DFT results

| formula | symmetry | case | measured | theory | remark | result |
|---|---|---|---|---|---|---|
| MoGeSi | Cmcm, #63 | - | - | WC | - | calculated band gap Eg 0.00 eV |
| SnGeCSi2 | Cm, #8 | - | - | MACE-MPA-0 (machine-learned potential) | - | GH 28.38 GPa; Young's modulus (Voigt–Reuss–Hill average) 75.23 GPa; highest Γ-point phonon frequency of the simulation cell 623.6 cm^-1; polycrystalline Poisson's ratio ν (Hill average) 0.325; speed of sound (longitudinal, polycrystalline) 4.842 km/s; transverse wave speed cT in a polycrystalline solid 2.464 km/s |
| AuGaSeTe | R3m, #160 | - | - | rVV10 | - | calculated band gap Eg 0.00 eV |
| β-mercuric sulfide | - | - | formation enthalpy = -53.6 kJ/mol (black, cubic) | LDA | doubtful: it includes the strain energy of another functional's geometry | formation energy from the elements -0.23 eV per atom |
| HfTa2Ge6 | C222 | (001) surface, 6.8 Å film | - | PBEsol | - | WF 4.39 eV |
| zirconium(IV) chloride | P-1, #2 | substitutional S impurity at the Cl site (S(Cl)) (2-fold site), 1 of 24 replaced | - | PBE+D3(BJ) | - | total spin magnetic moment of the cell 1.002 μ_B; highest spin magnetic moment among all atomic sites 0.482 μ_B |
| ordered SrZr0.5Ti0.5O3 | Fm-3m, #225 | - | - | WC | - | volume 12.9 Å^3/atom |
| PdNiBi2 | P-3m1, #164 | (11-20) slab, slab thickness = 8.5 Å | - | PBE | - | WF 4.30 eV |
| chalcopyrite copper indium selenide | - | (110) slab, slab thickness = 8.3 Å | CuInSe2 (chalcopyrite, I-42d): electron affinity = 4.58 eV (300 K) | PBE | - | electron affinity χ 4.42 eV |
| alpha-quartz SiO2 | P3121 | (0001) surface, 9.1 Å film | SiO2 (amorphous): ionisation energy = 9.4 eV | HSE06@PBE | - | ionization potential 9.76 eV |
| ordered Sn0.5Ge0.5O2 | P-421m, #113 | - | - | PBE0@PBE | - | calculated minimum direct band gap 3.522 eV |
| Ge2BiSb3Te8 | Pm, #6 | neutral Sb-on-Ge antisite (Sb(Ge)) (site 1 of 2), 28-atom supercell, elemental reference states | - | LAK | doubtful: it includes the strain energy of another functional's geometry | formation energy 0.50 eV |
| PtPdGeSi | P21/m, #11 | substitutional Ga impurity at the Ge site (Ga(Ge)), 1 of 8 replaced | - | PBEsol | - | substitution energy -0.54 eV |
| ordered In0.5Ga0.5Te | Pm, #6 | substitutional Cd impurity at the In site (Cd(In)) (site 1 of 3), 16.7% Cd-doped | - | r²SCAN | - | N(E) within ~0.4 eV of EF 0.373 states/eV per atom |
| half-Heusler ScAuSn | - | (110) slab, slab thickness = 9.1 Å | - | PBE | - | calculated band gap Eg 0.00 eV |
| fcc copper | - | (311) slab, slab thickness = 8.5 Å | - | PBE | - | N(E) within ~0.2 eV of EF 0.268 states/eV per atom |